## uncovered β-Ga2O3 (010) surface, ordered monolayer of the carboxylic acid C13H26O2 (R-COOH → RCOO* + H*, R = dodecyl, H* on a surface anion), molecular coverage 4.37 nm⁻², 3 per periodic cell
rev-vdW-DF2 results
remark: this kind of calculation missed its lab check; such tilts were far too large
mean tilt of the tails from the surface normal: 38.7 degrees

## adsorbate-free hexagonal-phase La2O3(0001), ordered monolayer of the sulfonic acid C12H26O3S (R-SO3H → RSO3* + H*, R = dodecyl, H* on a surface anion), molecular coverage 3.74 nm⁻², 2 per periodic cell
rev-vdW-DF2 results
remark: this kind of calculation missed its lab check; such tilts were far too large; includes a rearrangement of the surface
mean tilt of the tails from the surface normal: 49 degrees

## bare AlN(10-10), ordered monolayer of the carboxylic acid C7H5F9O2 (R-COOH → RCOO* + H*, R = 1H,1H,2H,2H-perfluorohexyl, H* on a surface anion), 2.59 molecules per nm², 2 per cell
rev-vdW-DF2 results
remark: this kind of calculation missed its lab check; such tilts were far too large
mean tilt of the tails from the surface normal: 62.5 degrees

## bare (111)-oriented nickel surface, ordered monolayer of the alcohol C4H10O (R-OH → RO* + ½ H2, R = butyl), molecular coverage 5.5 nm⁻², 2 per periodic cell
rev-vdW-DF2 results
remark: this kind of calculation missed its lab check; such tilts were far too large
mean tilt of the tails from the surface normal: 27.5 degrees

## bare TiN(100), ordered monolayer of the carboxylic acid C12H25NO2 (R-COOH → RCOO* + ½ H2, R = 11-aminoundecyl), 3.2 molecules per nm², 2 per cell
rev-vdW-DF2 results
remark: this kind of calculation missed its lab check; such tilts were far too large
mean tilt of the tails from the surface normal: 55.5 degrees

## α-quartz SiO2(0001) slab with a geminal hydroxyl coverage of 9.7 OH/nm², ordered monolayer of the silanetriol C6H3F5O3Si (O-H* + R-Si(OH)3 → O-Si(OH)2R* + H2O, R = pentafluorophenyl), molecular coverage 3.25 nm⁻², 2 per periodic cell
rev-vdW-DF2 results
remark: this kind of calculation missed its lab check; such tilts were far too large; the silanes aren't cross-linked; includes a rearrangement of the surface
mean tilt of the tails from the surface normal: 41.5 degrees

## bare (110)-oriented niobium surface, ordered monolayer of the carboxylic acid C7H6O2 (R-COOH → RCOO* + ½ H2, R = phenyl), molecular coverage 5.21 nm⁻², 2 per periodic cell
rev-vdW-DF2 results
remark: this kind of calculation missed its lab check; such tilts were far too large; a carboxylate has bent over, and binds through its carbon too
mean tilt of the tails from the surface normal: 14 degrees

## bare Al(111), ordered monolayer of the carboxylic acid C7HF5O2 (R-COOH → RCOO* + ½ H2, R = pentafluorophenyl), 4.15 molecules per nm², 2 per cell
rev-vdW-DF2 results
remark: this kind of calculation missed its lab check; such tilts were far too large
mean tilt of the tails from the surface normal: 6 degrees